YGa₂N₃ (P3m1) by LDA → computed smallest direct gap 1.648 eV
rock-salt CsCl, (001) biaxial strain, ε = +2% by HSE06@PBE → computed smallest direct gap 6.199 eV [expt.: unstrained CsCl (Pm-3m): band gap = 8.3 eV]